First-principles data

B1 CaO, -1.2% (110) biaxial strain
functional: rVV10
direction-averaged hole mass mh (harmonic mean): 0.876 m₀
total energy per atom referenced to zero strain: 3.088 meV/atom
average of the two in-plane principal stresses (tension taken as positive): -2.984 GPa

Nb2CdCa3O9 in P-3m1, no. 164
functional: optB86b-vdW
remark: doubtful
direction-averaged hole mass mh (harmonic mean): 1.309 m₀